Within r2SCAN+D3(BJ)-ATM, In4Al3P6As (Cm) (remark: doubtful) is found to have a m<sub>e</sub>* of 0.14 m_e.